Calculated properties

(11-20) SrCaNF surface (space group R3m), slab thickness = 7.2 Å
functional: r²SCAN+SOC
ionization potential: 2.58 eV

VSnO2 (space group R-3m), Pb substituting for Sn, 25% Pb
functional: r²SCAN
remark: doubtful
relative change in volume per atom: 2.059 %

Zr<sub>8</sub>CN<sub>7</sub> (space group P4/mmm), neutral missing nitrogen atom (v<sub>N</sub>) (site 2 of 4), 32-atom host supercell, chemical potentials taken from the elemental phases
functional: r²SCAN
formation energy E<sub>f</sub>: 3.75 eV

MgCd<sub>3</sub>Zn<sub>2</sub>S<sub>6</sub> (space group P31m)
functional: r²SCAN
formation energy from the elements: -1.00 eV/atom

Li2CaI4 (space group C2/m), (110) surface, 17.3 Å film
functional: HSE
E<sub>surf</sub>: 0.16 J/m2

KAuC<sub>2</sub> (space group P4/mmm)
functional: HSE
computed E<sub>gap</sub>: 2.87 eV

TiCr<sub>2</sub> (space group Fd-3m), hafnium-for-chromium substitution (Hf<sub>Cr</sub>), 1 in every 16 substituted
functional: GGA-PBEsol
DOS within ~0.4 eV of E<sub>F</sub>: 0.783 states/eV per atom

Ca<sub>2</sub>Pt<sub>4</sub>Zn<sub>3</sub>Sn (space group P-4m2), neutral missing zinc atom (v<sub>Zn</sub>) (8-fold site), calculated in a cell of 30 atoms
functional: r²SCAN+SOC
DOS within ~0.4 eV of E<sub>F</sub>: 0.342 states/eV per atom